α-quartz silica, complex of a Ge substitutional on Si and a Mg substitutional on Si, charge -1, spin 1/2, about C1 symmetry, nucleus: Si with 4 O at 1.61 to 1.62 Å, 5.78 Å from the atom with the most spin
functional: DD-PBE0 on HSE06 geometries
remark: HSE06, which gave the structure, may spread the hole too far; the isotropic part lacks core polarization
Fermi-contact hyperfine coupling a for silicon-29: 0.70 MHz
b(²⁹Si) (A∥ = a + 2b): -0.17 MHz

reaction Ru(CO)4* → Ru(CO)3* + CO* on Ru/Si-terminated CsCl-type RuSi(110) precovered with 6.2 CH3 per nm², lateral cell area: 0.97 nm²
functional: RPBE//rev-vdW-DF2
remark: the surface itself rearranges; the layer rearranges into a higher form than its reference, and a lower one may exist; no saddle, as the path falls straight to the products; the top lies below the separated reactants or products
top of the proposed energy profile, with the gas-phase reactant as the zero of energy: -0.24 eV

first transition state of Si-Ge bond breaking in the wet etching of SiGe by aqueous OH⁻ (cluster model Si(GeH$_{3}$)(OH)F-GeH$_{3}$), 3 further explicit waters, etchant at 1 mol/L, associative path; at this point: Si-O forms and 2 H transfers
functional: ωB97M-V/SMD//B3LYP-D4
Si–Ge(leaving group) Wiberg bond index: 0.91
IAO net charge q(Si) of the central atom: 1.21 e
IAO atomic charge on the departing Ge atom: 0.16 e
forming-bond Si–O Wiberg index: 0.10

clean C54-TiSi$_{2}$(001), I atom (bonded to Ti of the surface; one of 4 alike) of reacted SiI4 (split into Si (on Si and Ti) and 4 × I (on Ti)), adsorption density 0.64 nm⁻²
functional: RPBE ΔSCF on r²SCAN+rVV10 geometries
remark: its lab check passed, but had no case like this; the thin slab distorts; the surface is metastable, as it has a lower form; other products may be lower
I 3d5/2 binding energy (referenced to the Fermi level, calibrated to one measured line): 618.83 eV

clean Si(001)-2×1 apart from a top layer of Ge, reaction BCl* → B* + Cl* (decomposition of an adsorbed fragment; the group's Cl moves to a surface Ge atom that is two bonds from its site) bridging the two atoms of one dimer (Ge and Ge), lateral cell size 2.36 nm²
functional: HSE06-D3(BJ)//r²SCAN+rVV10
remark: not checked against measurements; a state with two lone dangling bonds may have a lower, spin-polarized form; the reference surface isn't in its lowest form
reaction energy: 0.98 eV

niobium monocarbide (space group Fm$\bar{3}$m, no. 225), Sc diffusion by exchange with a vacancy, substitutional on the Nb site, paired with V_Nb
functional: r²SCAN
remark: not checked against measurements; activation energies built on it missed their lab check
barrier to long-range 3D migration: 5.05 eV
peak energy of the highest impurity–vacancy exchange step, measured from the most strongly bound impurity–vacancy pair: 4.38 eV

β-gallium(III) oxide, complex of a Fe substitutional on Ga and a Li substitutional on Ga, charge -2, spin 5/2, on the Ga site with 6 O at a mean 2.00 Å and the Ga site with 6 O at a mean 2.00 Å, about C1 symmetry, nucleus: O with 2 Ga at 1.82 to 1.92 Å and 1 Fe at 2.03 Å, 2.03 Å from the atom with the most spin
functional: HSE
isotropic hyperfine parameter a for ¹⁷O: -12.5 MHz
¹⁷O dipolar hyperfine coupling T (A∥ = a$_{iso}$ + 2T): -2.41 MHz
¹⁷O C$_{Q}$: 4.49 MHz
η$_{EFG}$: 0.80
net unpaired spin inside the atomic Voronoi polyhedron: 0.097 electrons
spin-up minus spin-down s occupation in the atom's PAW sphere: 0.007 electrons

bare Ti(0001), ordered monolayer of the thiol C10H5F17S (R-SH → RS* + ½ H2, R = 1H,1H,2H,2H-perfluorodecyl), 2.25 molecules per nm², 1 per cell
functional: r²SCAN+rVV10 on rev-vdW-DF2 geometries
remark: this kind of calculation missed its lab check; r2SCAN+rVV10's magnetism here may be an artefact; such changes were mostly too negative; without spin, though the layer may be magnetic
change in work function after coating (Δφ): -0.97 eV

C-type yttria, complex of a Si substitutional on Y and an O monovacancy, charge +2, spin 1/2, on the Y site with 6 O at a mean 2.28 Å, about C1 symmetry, nucleus: O with 4 Y at 2.20 to 2.36 Å, 6.06 Å from the atom with the most spin
functional: r²SCAN on HSE06 geometries
remark: in a test radical the isotropic part was over 25% off the all-electron value
isotropic hyperfine parameter a for ¹⁷O: -11.6 MHz
¹⁷O dipolar hyperfine coupling T (A∥ = a$_{iso}$ + 2T): -1.50 MHz

diamond cubic Si (space group Fd-3m), Al on Si's site next to Ga on Si's site, net spin 0 μB at charge 0 and 1 μB at charge -1
functional: r²SCAN + one-dimensional multiphonon theory with HSE06 coupling
remark: such values missed their lab check badly, and real capture can be far faster
electron-capture cross section of the 0 charge state at 300 K, direct multiphonon process: 1.3e-17 cm²

Hf–N bond-breaking step in wet etching of surface-oxidized hafnium nitride by aqueous HF with H$_{3}$O⁺ (Hf(OH)$_{3}$-NHHf(OH)$_{3}$ cluster), via initial addition of the incoming ligand to the metal, 1 M etchant as a preformed complex, 3 added explicit waters
functional: LC-ωPBE-D3(BJ)/SMD//B3LYP-D4
remark: this method missed its lab check; includes the metal's uptake of water; the metal may hold too few waters; forms with a further bridge, which can be much lower, were left out
complexation free energy at 25 °C (reactant complex minus separated reactants): -232.6 kJ mol⁻¹
relative Gibbs energy of TS1 (Hf-F formation, 25 °C, separated reactants taken as zero): -195.9 kJ mol⁻¹
ΔG$_{TS2}$ (Hf-N breaking + H transfer, T = 25 °C, relative to the free reactants): -206.4 kJ mol⁻¹
Gibbs free energy change from the separated reactants to the product complex at 25 °C: -344.4 kJ mol⁻¹

ScBr3·(CH3)2NNH2 adduct preceding gas-phase protolysis to Sc(CH3N(CH3)NH)Br2 and HBr, multiplicity: singlet
functional: ωB97X-D3(BJ)
H-Br internuclear distance for the bond formed in going from reactants to products: 2.91 Å
Mayer bond index of the H-Br bond that the reaction creates: 0.00

first transition state in the aqueous cleavage of the Si-Cl bond of Si(SiH3)3-Cl (a cluster model of silicon after a halogen's etch) by HF2⁻, 1 further explicit water, etchant at 1 mol/L, associative path; at this point: Si-F forms
functional: B3LYP-D4/C-PCM
Si-Cl bond distance (bond to the leaving group): 2.234 Å
magnitude of the imaginary wavenumber: 38 cm⁻¹
incipient Si–F bond length: 2.275 Å
bond angle between the attacking and departing groups: 178 °

O vacancy near the interfaces of ZrO$_{2}$ over SiO$_{2}$ on Si(001), in amorphous ZrO$_{2}$, 2.8 Å away from interface 3, which is the second interface between SiO$_{2}$ and ZrO$_{2}$, with 4 bonds to Zr
functional: HSE
remark: one site in one model; this method missed its lab check
isotropic 91Zr hyperfine parameter at the most spin-polarized atom in charge state +1: -69.6 MHz

a 5-atom Zn cluster on monolayer MoSe2, lowest form found, unreacted with the surface
functional: r²SCAN+rVV10
remark: this method missed its lab check; a larger cell may hold a lower, longer shape
energy released per atom when isolated adatoms aggregate into the cluster (positive if exothermic): 0.35 eV
E$_{detach}$ (one atom to an isolated adatom): 0.48 eV
per-atom energy with the bulk metal as zero: 1.14 eV
E$_{b}$ = (E$_{slab}$ + n E$_{atom}$ − E$_{cluster}$/slab)/n: 0.55 eV
dissociation energy into adsorbed 3-atom and 2-atom clusters: 0.70 eV

GaAlAs2 (P-4m2) with S on 3.12% of the As sites (6.8×10²⁰ cm⁻³), ordered alloy, periodic array of neutral dopants, at the undoped r2SCAN lattice, no spin-orbit coupling
functional: TASK on r²SCAN geometries
remark: not checked against measurements
conduction valley offset ΔE$_{Γ}$ from the band edge (undoped host): 0.160 eV
change from undoped to doped in the band-edge-referenced energy of the conduction valley at k = 0: -0.012 eV
separation above the conduction band edge of the valley at 0.94 of the way from Γ to M, undoped host: 0.352 eV
variation with doping of E$_{c}$ − E$_{CBM}$ for the valley at 0.94 of the way from Γ to M: 0.034 eV